{"compound": "Nb4Ru", "space_group": "R-3m", "measured": "Nb0.8Ru0.2 (alloy, Im-3m): Debye temperature = 330 K", "method": "HISS", "elastic Debye temperature [K]": 367.9}
{"compound": "NiIn2", "space_group": "Fm-3m", "method": "SevenNet-l3i5 (machine-learned potential)", "remark": "without LO-TO splitting", "highest zone-center phonon [cm-1]": 136}
{"compound": "MgCdZnS3", "space_group": "P3m1", "system": "-3.6% equibiaxial strain in (0001), other strain components zero", "method": "hybrid DFT (HSE06)", "calculated smallest direct gap [eV]": 2.837}
{"compound": "A15 V3Pt", "space_group": "Pm-3n", "system": "+2.4% biaxial strain in the (001) plane, other dimensions held", "method": "hybrid DFT (HSE06)", "density of states within about 0.2 eV of the Fermi level [states/eV per atom]": 0.928, "energy relative to the unstrained cell [meV/atom]": 27.33, "mean in-plane stress, positive in tension [GPa]": 12.79}
{"compound": "Lu2Ti2O7 (lutetium titanate)", "space_group": "C2/m", "system": "[001] axis strained uniaxially by +3%", "method": "hybrid DFT (HSE06)", "calculated band gap [eV]": 5.53}
{"compound": "InGeTe2", "space_group": "R-3m", "system": "[1-100] axis strained uniaxially by -0.5%", "method": "LDA (VWN)", "density of states within about 0.2 eV of the Fermi level [states/eV per atom]": 0.437, "mean Fermi velocity [10⁵ m/s]": 7.188}
{"compound": "RhPd", "space_group": "P-3m1", "method": "DFT-PBEsol", "density of states within about 0.2 eV of the Fermi level [states/eV per atom]": 1.882, "mean Fermi velocity [10⁵ m/s]": 2.693, "Drude plasma energy (mean over directions) [eV]": 6.352, "Drude plasma energy (in the basal plane) [eV]": 6.407, "Drude plasma energy (along c) [eV]": 6.242, "resistivity times mean free path, ρλ (mean over directions) [10⁻¹⁶ Ω m²]": 5.126}
{"compound": "NbSbP2O10", "space_group": "P4mm", "method": "DFT-PBEsol", "volume [Å³/atom]": 11.7}